Computed values

crystal  symmetry  system  theory  remark  result
MgAuSb  F-43m, cubic  -  r2SCAN  -  lattice constant a 6.479 Å; mass per unit volume 8.376 g cm⁻³; mean nearest-neighbour (NN) spacing 2.806 Å; smallest interatomic separation 2.806 Å
Fe5Sn7  I4mm  Cd substituting for Sn (site 1 of 3), 1 in 21  r2SCAN  -  lattice constant a 8.470 Å; c-axis length 6.593 Å; mean dopant-site bond length (CN = 5) 2.836 Å; relative change in mean atomic volume 0.020 %
Sr2Au3Zn4Al  C222, orthorhombic  Ga-for-Zn substitution (Ga(Zn)) (site 2 of 3), substitution level 1/12  r2SCAN  doubtful: two programs disagree under PBEsol  lattice constant a 6.191 Å; b lattice parameter 6.071 Å; c-axis length 11.13 Å; mean dopant-site bond length (CN = 4) 2.609 Å
CaTi2O4  Cmcm, orthorhombic  Mn-for-Ti substitution (Mn(Ti)), substitution level 1/12  r2SCAN  -  lattice constant a 3.078 Å; b lattice parameter 9.764 Å; c-axis length 10.05 Å; mean dopant-site bond length (CN = 6) 2.155 Å; relative change in mean atomic volume 1.049 %
ZrIrIn5  P4/mmm, tetragonal  Hf-for-Zr substitution (Hf(Zr)), substitution level 1/4  r2SCAN  -  lattice constant a 4.575 Å; c-axis length 7.289 Å; mean dopant-site bond length (CN = 14) 3.233 Å; relative change in mean atomic volume -0.164 %
TiNb2Zn6  P6/mmm, hexagonal  -  r2SCAN  -  lattice constant a 7.303 Å; c-axis length 2.956 Å
TaW3S4Se4  Pm, monoclinic  Bi-for-W substitution (Bi(W)) (site 3 of 3), substitution level 1/6  r2SCAN+D3(BJ)  -  lattice constant a 5.847 Å; b lattice parameter 3.379 Å; c-axis length 12.61 Å; mean dopant-site bond length (CN = 6) 2.693 Å; relative change in mean atomic volume 5.428 %
HfZr2TiSi8  Amm2, orthorhombic  Ta-for-Zr substitution (Ta(Zr)), 25% Ta substitution  r2SCAN  -  lattice constant a 7.257 Å; b lattice parameter 3.621 Å; c-axis length 14.36 Å; mean dopant-site bond length (CN = 10) 2.758 Å; relative change in mean atomic volume -1.715 %
Mg2CoAs2O8  P-1, triclinic  -  PBEsol  -  lattice constant a 5.131 Å; b lattice parameter 5.300 Å; c-axis length 6.637 Å; mass per unit volume 4.060 g cm⁻³; mean nearest-neighbour (NN) spacing 1.768 Å; mean bond length at the Mg site for 5-fold coordination 2.037 Å
Ir3Co  P-6m2, hexagonal  Ni-for-Ir substitution (Ni(Ir)) (next to 12 Ir), substitution level 1/27  r2SCAN  -  lattice constant a 2.693 Å; c-axis length 8.572 Å; mean dopant-site bond length (CN = 12) 2.694 Å; relative change in mean atomic volume -0.670 %
FeCo2PtNi4  P4mm  -  r2SCAN  -  lattice constant a 3.567 Å; c-axis length 7.181 Å
Sn2Si3Ge5  Cm  B substituting for Si (site 1 of 3), 1 in 9  r2SCAN  -  lattice constant a 13.47 Å; b lattice parameter 4.002 Å; c-axis length 9.900 Å; mean dopant-site bond length (CN = 4) 2.140 Å; relative change in mean atomic volume -2.841 %
Ba4Zn3Ge  Pmm2, orthorhombic  Al-for-Ge substitution (Al(Ge)), substitution level 1/4  r2SCAN  -  lattice constant a 4.607 Å; b lattice parameter 5.299 Å; c-axis length 11.27 Å; mean dopant-site bond length (CN = 2) 2.511 Å; relative change in mean atomic volume 0.578 %
TaNbRu2  P4/mmm, tetragonal  -  r2SCAN  -  lattice constant a 3.050 Å; c-axis length 3.391 Å; mass per unit volume 12.53 g cm⁻³; mean nearest-neighbour (NN) spacing 2.744 Å; mean bond length at the Ta site for 14-fold coordination 2.924 Å; mean bond length at the Nb site for 14-fold coordination 2.924 Å
Zr7P4  P-1, triclinic  Se-for-P substitution (Se(P)) (site 4 of 4), substitution level 1/16  r2SCAN  -  lattice constant a 3.630 Å; b lattice parameter 8.142 Å; c-axis length 14.83 Å; mean dopant-site bond length (CN = 8) 2.799 Å; relative change in mean atomic volume 0.352 %
Y8SbTe4Se3  R-3m  P substituting for Te (site 1 of 2), 1 in 8  r2SCAN  -  lattice constant a 8.463 Å; c-axis length 20.82 Å; mean dopant-site bond length (CN = 6) 2.802 Å; relative change in mean atomic volume -1.883 %
stannite Cu2CdSnS4  I-42m, tetragonal  Pb-for-Cu substitution (Pb(Cu)), substitution level 1/8  r2SCAN  -  lattice constant a 5.672 Å; c-axis length 11.13 Å; mean dopant-site bond length (CN = 4) 2.782 Å; relative change in mean atomic volume 5.539 %
CaC2-type BaO2  -  Hf-for-Ba substitution (Hf(Ba)), substitution level 1/16  r2SCAN  -  lattice constant a 3.788 Å; c-axis length 6.927 Å; relative change in mean atomic volume -0.135 %
Rb2TeO2F4  I4/m, tetragonal  -  HSE06  -  lattice constant a 6.033 Å; c-axis length 10.03 Å; mass per unit volume 3.699 g cm⁻³; mean nearest-neighbour (NN) spacing 2.125 Å; smallest interatomic separation 1.800 Å
TiCu5In2  P4/mmm  -  r2SCAN  -  lattice constant a 4.341 Å; c-axis length 6.139 Å
Y2IrAl3  P63/mmc, hexagonal  -  r2SCAN  -  lattice constant a 5.514 Å; c-axis length 8.690 Å
W  Im-3m, cubic  substitutional La atom (La(W)), 12.5% La substitution  r2SCAN  -  lattice constant a 3.240 Å; mean dopant-site bond length (CN = 8) 2.806 Å; relative change in mean atomic volume 6.855 %
LaPt4Al3  C2/m  -  r2SCAN  -  lattice constant a 7.393 Å; b lattice parameter 4.270 Å; c-axis length 9.305 Å; mass per unit volume 11.73 g cm⁻³; mean nearest-neighbour (NN) spacing 2.616 Å; mean bond length at the Pt site for 4-fold coordination 2.573 Å
BaLaFeNbO6  I-4, tetragonal  -  r2SCAN  -  lattice constant a 5.660 Å; c-axis length 8.182 Å
C40 MoSi2  -  Cd-for-Si substitution (Cd(Si)), substitution level 1/18  r2SCAN  -  lattice constant a 4.653 Å; c-axis length 6.562 Å; mean dopant-site bond length (CN = 10) 2.702 Å; relative change in mean atomic volume 2.544 %
MgPt5Ga  P4/mmm, tetragonal  Al-for-Ga substitution (Al(Ga)), substitution level 1/4  r2SCAN  -  lattice constant a 3.919 Å; c-axis length 7.234 Å; mean dopant-site bond length (CN = 8) 2.525 Å; relative change in mean atomic volume -0.186 %
Ga4TeSeS2  -  Br-for-Se substitution (Br(Se)) in a sheet, substitution level 1/4  r2SCAN  -  lattice constant a 3.802 Å; b lattice parameter 6.536 Å; thickness excluding van der Waals radii 5.029 Å; mean dopant-site bond length (CN = 3) 2.692 Å; relative change in area per atom 1.614 %
Cd3SSe2  P3m1, trigonal  P-for-Se substitution (P(Se)) (site 2 of 4), 8.33% P substitution  r2SCAN  -  lattice constant a 4.260 Å; c-axis length 21.00 Å; mean dopant-site bond length (CN = 4) 2.505 Å; relative change in mean atomic volume -0.740 %
chalcopyrite CuInS2  -  Rh-for-Cu substitution (Rh(Cu)), substitution level 1/8  r2SCAN  -  lattice constant a 5.555 Å; c-axis length 11.11 Å; mean dopant-site bond length (CN = 4) 2.369 Å; relative change in mean atomic volume 0.980 %
W2Ru5Ir  I4/mmm, tetragonal  Pt-for-Ir substitution (Pt(Ir)), substitution level 1/4  r2SCAN  -  lattice constant a 5.438 Å; c-axis length 7.660 Å; mean dopant-site bond length (CN = 12) 2.728 Å; relative change in mean atomic volume 0.162 %
HfSiO4  I41/amd  Cu substituting for Hf, 1 in 8  r2SCAN  -  lattice constant a 6.547 Å; c-axis length 6.008 Å; mean dopant-site bond length (CN = 8) 2.229 Å; relative change in mean atomic volume -0.444 %
MnCo4Pd  P2/m, monoclinic  Pt-for-Pd substitution (Pt(Pd)), substitution level 1/6  r2SCAN  -  lattice constant a 4.385 Å; b lattice parameter 2.644 Å; c-axis length 6.305 Å; mean dopant-site bond length (CN = 12) 2.619 Å; relative change in mean atomic volume 0.199 %